α-cristobalite SiO2(101) with 4.9 single silanols per nm², recoil ejection of O from the surface, outward normal impulse on the oxygen atom, bound to the surface via 2 silicon neighbors and recessed 1.50 Å from the highest atom, 1.63 nm² simulation cell at 0 K / r²SCAN molecular dynamics (remark: not checked against measurements; from the kinematics of one elastic head-on hit from behind, so not a sputtering threshold) / minimum incident He ion energy to reach the recoil threshold 18.5 eV / minimum incident Ne ion energy to reach the recoil threshold 12.0 eV / minimum incident Ar ion energy to reach the recoil threshold 14.5 eV / minimum incident Kr ion energy to reach the recoil threshold 22.0 eV / minimum incident Xe ion energy to reach the recoil threshold 30.6 eV / minimum incident electron energy to transfer the threshold recoil energy 80.2 keV
Si(100)-(2×1), with one OH and one H on each dimer, and every OH on the same side of the row, then modified (OH replaced by Cl: 1.7 per nm²), recoil ejection of Cl from the surface, kick along the outward normal to the Cl atom, which has 1 Cl-Si bond to the surface and lies 0.10 Å below the highest atom, 1.18 nm² cell at 0 K / r²SCAN molecular dynamics (remark: this method missed its lab check on differences between elements' cohesive energies; from the kinematics of one elastic head-on hit from behind, so not a sputtering threshold) / minimum incident He ion energy to reach the recoil threshold 13.4 eV / minimum incident Ne ion energy to reach the recoil threshold 5.28 eV / minimum incident Ar ion energy to reach the recoil threshold 4.90 eV / minimum incident Kr ion energy to reach the recoil threshold 5.85 eV / minimum incident Xe ion energy to reach the recoil threshold 7.30 eV / minimum incident electron energy to transfer the threshold recoil energy 73.6 keV